AgAsS (Pnma) was studied in HSE06 hybrid DFT (remark: doubtful: it includes the strain energy of another functional's geometry), where its formation energy from the elements equals -0.1 eV per atom.
monoclinic PdNiSi2 (Cm, No. 8) was studied in optB88-vdW (remark: doubtful: it includes the strain energy of another functional's geometry), where its formation energy from the elements equals -0.2 eV per atom.